With PET-OMat-S (machine-learned potential), we obtain for FeCoNi4 intermetallic (Pmm2) a mean atomic volume of 10.9 A^3/atom.

With MACE-MPA-0 (machine-learned potential), we obtain for Au5Zn2Ga2 intermetallic (C2/m) a mean atomic volume of 18.3 A^3/atom.

Calculations on NbCuAl intermetallic (I4mm) with MACE-MPA-0 (machine-learned potential) yield a mean atomic volume of 14.6 A^3/atom.

With MACE-MPA-0 (machine-learned potential), we obtain for Ni2AgAl3 intermetallic (P4/mmm) a mean atomic volume of 13.5 A^3/atom.

With r2SCAN+D3(BJ), we obtain for In3GaTeSe2S (P2/m) a mean atomic volume of 29.0 A^3/atom.

With PET-OMAD-S (machine-learned potential), we obtain for Ti2MoP2 (P4/mbm) a mean atomic volume of 13.7 A^3/atom.

Calculations on W2CoRuCu3Ni (C2/m) with r2SCAN+rVV10 yield a mean atomic volume of 12.6 A^3/atom.

With DFT-PBEsol, we obtain for KNCO (R3m) a mean atomic volume of 19.7 A^3/atom.